Within DFT (r2SCAN), hexagonal MnLu6Ge2 in P-62m, No. 189 is found to have a volume of 24 A^3/atom. Within r2SCAN+rVV10, orthorhombic NbAgCs2Se4 in Fddd, No. 70 is found to have a density of 4.71 g cm⁻³, an energy relative to competing phases of -39 meV/atom and a cohesive energy of 3.91 eV atom⁻¹. Within hybrid DFT (HSE06), CaAlCH in P3m1 is found to have a computed direct band gap of 2.42 eV and a density of 2.60 g cm⁻³. Within DFT (r2SCAN), the B2 AuY(211) surface is found to have a γ_surf of 1.1 J/m².